Computed values

[r2SCAN+rVV10] (101) surface of α-cristobalite SiO2 with 4.9 Q³ silanols/nm², band of the antisymmetric Si-Cl stretch of Cl bonded to Si (2 modes per cell) at the reacting site after the step O-SiMe3* + SiCl4 → O-SiCl3* + SiMe3Cl (earlier: SiMe3(NMe2) binds at O-H and loses NMe2 as HNMe2), A_cell = 1.6 nm² (remark: the product may have lower forms): average bond length for the stretching mode = 2.025 Å, k∥ (Cartesian, interatomic, along the bond) = 15.8 eV/Å²
[r²SCAN] amorphous oxide of Ga and Zn in the atomic ratio 1:2, O atom (bonded to 4 Zn; 2.97 Å from the defect) at interstitial H (charge -1; as H on metal; nearest metals Zn at 1.7 Å, Zn at 1.8 Å, Zn at 1.9 Å, Zn at 2.6 Å and Zn at 3.3 Å) (remark: such values missed their lab check; a learned potential made the glass; usually not the lowest form at this charge): electric quadrupole coupling constant C_Q of the O-17 nucleus = 3.66 MHz, ηQ = 0.47
[harmonic transition-state theory on r2SCAN+rVV10//rev-vdW-DF2] loss of one Cl atom from adsorbed AlCl2F to the surface, forming AlClF* and Cl*, on Al-terminated NiAl(100) (remark: the same calculation in rev-vdW-DF2 missed its lab check on barriers): log10 k_fwd (s⁻¹) at 200 °C = 9.9, log10 k_fwd (s⁻¹) at 300 °C = 10.4, log10 k_fwd (s⁻¹) at 400 °C = 10.8, log10 of the backward rate constant in site⁻¹ s⁻¹ at 300 °C and unit coverages = 9.7, log10 of the reaction probability per gas-surface collision at 300 °C = 0.0
[LAK on r2SCAN geometries] AlP (F-43m) with S on 1.56% of the P sites (3.8×10²⁰ cm⁻³), periodic array of neutral dopants, at the undoped r2SCAN lattice, no spin-orbit coupling (remark: not checked against measurements): Fermi level position above the conduction band edge of the undoped host in the rigid-band approximation (RBA) at the same electron count = 0.214 eV, rigid-band density of states at the Fermi level of the undoped host at the same electron concentration = 2.9e+21 per eV per cm³
[r2SCAN on HSE06 geometries] Si2N2O (space group Cmc21), B on Si's site next to O on N's site, charge -1, spin 1/2, about C1 symmetry, nucleus: Si with 1 O at 1.64 Å, 3 N at 1.71 to 1.78 Å and 1 B at 2.27 Å, 2.27 Å from the atom with the most spin (remark: this charge is never the stable one; the isotropic part lacks core polarization): A_iso(²⁹Si) = -9.95 MHz, ²⁹Si dipolar hyperfine coupling T (A∥ = a_iso + 2T) = -11.8 MHz
[RPBE//rev-vdW-DF2] CH3CH(CH3)OH* dissociation to CH3C(CH3)OH* + H* on F/Ru(0001) with 11.8 F atoms/nm², lateral cell area: 1.02 nm² (remark: the barrier may be too high, as the path starts above the reactants' lowest state; the barrier may be too low, as DFT didn't follow the whole path; any barrier to entering the layer is left out): apparent activation barrier, referenced to the gas-phase reactant = 1.03 eV
[PBEsol on HSE06 geometries] ordered Hf0.5Zr0.5O2 (space group Pc), substitutional C on the O site complexed with substitutional Sc on the Hf site, polar orthorhombic, layer-by-layer Hf/Zr ordering on (001), defect charge 0, total spin 1/2, O site (nearest neighbors: 2 Hf + 1 Zr, avg. 2.11 Å), defect point group ≈ C1 (remark: this charge is never the stable one): integrated spin density summed over all C sites = 0.56 electrons, integrated spin density summed over all Hf sites = 0.09 electrons, integrated spin density summed over all O sites = 0.27 electrons, integrated spin density summed over all Sc sites = 0.01 electrons, integrated spin density summed over all Zr sites = 0.08 electrons
[LDA] h-BN-like Zn0.67Mg0.33O with 16.7% Sr substitution on the cation sublattice, layers constrained to be planar, zero pressure, one Zn24Mg16Sr8O48 SQS (remark: not checked against measurements): energy relative to the wurtzite-type (B4) structure = 62.5 meV per formula unit
[r2SCAN+rVV10 on rescaled r2SCAN geometries] cubic cobalt monosilicide (CoSi) (space group P2_13), Br in an interstitial position, favoured position for Br, neighbours 3 Co and 3 Si, strong Co relaxation off the ideal lattice, Br supplied by Br2 gas (remark: not checked against measurements; the small cell strains the interstitial, raising its energy): energy of solution ΔE_sol (ZPE not included) = 11.04 eV, solution energy E_sol with r²SCAN ZPE = 11.07 eV
[GGA-PBEsol] β-Si3N4(10-10) with 4.5 NH2/nm² and 4.5 NH/nm², band of the Si-N stretch of NH2 bonded to Si (mixed with the motion of the slab's own bonds; 6 modes per cell) at the reacting site before the step N-H* + HfCl4 → N-HfCl3* + HCl, A_cell = 1.3 nm² (remark: such values missed their lab check in r2SCAN+rVV10): intensity-weighted ⟨ν̃_harm⟩ = 845 1/cm
[r2SCAN+rVV10//rev-vdW-DF2] reaction SiH2I2* → SiHI2* + H* on Si-terminated IrSi(011) (axes b < a < c) precovered with 4.4 PF3 per nm², lateral cell area: 1.57 nm² (remark: the same calculation in rev-vdW-DF2 missed its lab check on clean surfaces' barriers; the barrier may be too low, as DFT didn't follow the whole path): energy barrier for the surface reaction from the adsorbed initial state = 1.39 eV, apparent activation barrier, referenced to the gas-phase reactant = 0.97 eV
[r²SCAN] InGaZnO4 (R3m) with W on 4% of the Zn sites (4.9×10²⁰ cm⁻³), crystal with Ga and Zn in separate layers, periodic array of neutral dopants, at the undoped r2SCAN lattice, site symmetry 3m, no spin-orbit coupling (remark: not checked against measurements): average energy above EV of the second-lowest majority-spin W d-derived level in the CB = 4.36 eV, E_min − E_VBM of the second-lowest majority-spin W d level in the conduction band = 4.32 eV, top of the second-lowest majority-spin W d level in the conduction band above the valence band edge = 4.41 eV, filling of the second-lowest majority-spin W d level in the conduction band = 0.0 %, share on W of the second-lowest majority-spin W d level in the conduction band = 51 %
[B3LYP-D4/C-PCM] the aqueous cleavage of the Ge-H bond of GeH3-H by NH2O⁻, 3 further explicit waters, etchant at 1 mol/L, direct path with no adduct (remark: this method missed its lab check; a lower path may exist; ωB97M-V's barriers for Ge and SiGe are far above those from measured etch rates): Gibbs energy change at 25 °C on going from the structure at the foot of the ωB97M-V barrier to the one at its top = 127.3 kJ mol⁻¹
[GGA-PBEsol] monoclinic Hf0.5Zr0.5O2, space group P21/c, doped with zinc (3.12% of cation sites) and containing 1.56% compensating oxygen vacancies, polar-phase (111) in-plane lattice, ε∥ = +2%, this phase in its lowest-energy epitaxial orientation, single quasirandom Zr16Hf15ZnO63 supercell (remark: not checked against measurements): smallest pseudocubic lattice constant = 4.951 Å, intermediate-length cell edge in the pseudocubic setting = 5.107 Å, largest pseudocubic lattice parameter = 5.315 Å
[HSE] tetragonal lead(II) titanate, substitutional Ce on the Pb site (remark: a further charge may be stable; not checked against measurements): highest thermodynamically stable charge state = 2 e, lowest stable charge state = 0.00 e
[HSE06 ΔSCF on r2SCAN+rVV10 geometries] hydroxylated m-HfO2(-111) with terminal and bridging OH coverages of 2.3 and 2.3 nm⁻², I atom (bonded to Si, and to Hf of the surface) of intact adsorbed SiI4, adsorbed at an areal density of 0.76/nm² (remark: its lab check passed, but had no case like this; partly dissociated, with a bond stretched by over 18%; at best metastable, as a reacted form is lower): EB(I 3d5/2) (adsorbate-free surface E_vac = 0, calibrated to one experimental line) = 624.84 eV
[LAK on r2SCAN geometries] amorphous In-Ga oxide (In:Ga = 2:1), O atom (bonded to 4 In; 3.56 Å from the defect) at an O vacancy (charge +2; the missing O was bonded to 2 In and 1 Ga; nearest metals Ga at 2.0 Å, In at 2.0 Å, In at 2.5 Å, In at 3.4 Å and In at 3.4 Å) (remark: such values missed their lab check; a learned potential made the glass): electric quadrupole coupling constant C_Q of the O-17 nucleus = -2.63 MHz
[HSE] tetragonal hafnium(IV) silicate (HfSiO4) (space group I4_1/amd), substitutional La on the Hf site complexed with H in an interstitial position, charge +1, spin 1/2, about C1 symmetry, nucleus: O with 1 Si at 1.60 Å, 1 Hf at 2.12 Å and 1 La at 2.40 Å, 2.41 Å from the atom with the most spin (remark: the defect's images may have set the spin's place): spin-up minus spin-down p occupation in the atom's PAW sphere = 0.073 electrons
[r2SCAN+rVV10] a bilayer of H-MoSeTe (Se-Mo-Te from the bottom) on H-MoSeTe (Te-Mo-Se from the bottom) midway between AbA BcB and AbA CaC stacking, sites lettered from the bottom, anions in capitals (remark: not checked against measurements): energy relative to AbA BcB stacking = 18.26 meV per unit cell, vertical distance between the nearest atomic planes of adjacent layers = 3.279 Å
[r2SCAN ΔSCF] monoclinic ZrO2 (space group P21/c), Al on Zr's site next to Ta on Zr's site, charge 0, atom: Al with 6 O at 1.86 to 2.09 Å, part of the defect (remark: such values missed their lab check, which had only other elements): Al 2p core-level binding energy shift relative to substitutional Al on the Zr site in charge state -1 = 0.14 eV, initial-state Al 2p binding-energy shift with respect to the Al_Zr defect with charge -1 = 0.13 eV, final-state contribution to the Al 2p core-level shift relative to Al on the Zr site in charge state -1 = 0.01 eV
[r2SCAN+rVV10] bare rhodium (111) substrate, band of the symmetric Rh-C stretch of CH3 bonded to three Rh (one mode per cell) at the reacting site after the step InMe3 → InMe2* + Me*, A_cell = 1.0 nm² (remark: not checked against measurements; the product may have lower forms): absolute IR intensity A per cell (E-field perpendicular to the surface) = 0.2 km/mol
[binary-encounter-Bethe (BEB) theory on G0W0 levels//ωB97X-D3(BJ)] gaseous InHBr, name: bromohydridoindium (remark: not checked against measurements): k_ion (Maxwellian electrons, kBT = 2 eV) = 5.3e-16 m³/s, k_ion (Maxwellian electrons, kBT = 3 eV) = 3.6e-15 m³/s, k_ion (Maxwellian electrons, kBT = 5 eV) = 1.9e-14 m³/s, k_ion (Maxwellian electrons, kBT = 10 eV) = 8.2e-14 m³/s
[ωB97M-V//ωB97X-D3(BJ)] gas-phase abstraction Ru(C6H6)(chd) + Br → Ru(cyclo[CH2CHCHCHCHCH])(C6H6) + HBr, chd: 1,3-cyclohexadiene (remark: this method missed its lab check on activation energies; the saddle lies below the separated products): enthalpic barrier at 298 K from infinitely separated reactants along the doublet reaction path = -21.5 kJ mol⁻¹
[ωB97X-D3(BJ)] gas-phase abstraction Ti(N(CH3)2)2Cl2 + H → Ti(N(CH3)2)2Cl + HCl: activation entropy ΔS‡ at 298 K and 1 bar for the doublet pathway from isolated reactants = -88.9 J/(mol K), ZPE(TS) − ΣZPE(isolated reactants) for the doublet path = 1.2 kJ mol⁻¹